With r²SCAN+rVV10, we obtain for a bilayer of GaSe-type Ga2SSe (Se-Ga-Ga-S from the bottom) on GaSe with its upper layer shifted 5/6 of the cell's long diagonal from AbbA AccA stacking (sites lettered from the bottom, anions in capitals, strained to a common lattice, AbbA BaaB is at 1/3) (remark: not checked against measurements) an energy vs. the AbbA BaaB stacking of 40.84 meV per unit cell, an interlayer gap Δz between the interfacial atomic planes of 3.687 angstrom and a Δφ (electrostatic potential in vacuum, above minus below) of -221.2 mV. Calculations on a bilayer of GaSe-type GaInTe2 (Te-Ga-In-Te from the bottom) with its upper layer shifted 1/6 of the cell's long diagonal from AbbA AccA stacking (sites lettered from the bottom, anions in capitals, AbbA BaaB is at 1/3) with r²SCAN+rVV10 (remark: not checked against measurements) yield an energy vs. the AbbA BaaB stacking of 56.53 meV per unit cell, an interlayer gap Δz between the interfacial atomic planes of 3.931 angstrom and a Δφ (electrostatic potential in vacuum, above minus below) of -215.9 mV. With HSE06-D3(BJ) on r²SCAN+rVV10 geometries, we obtain for an antiparallel bilayer of GaSe-type AlSe in AbbA AccA stacking (site order: bottom to top, uppercase = anion) (remark: not checked against measurements; sensitive to the layer spacing, which this method didn't relax) an energy vs. the AbbA BaaB stacking of 89.51 meV per unit cell.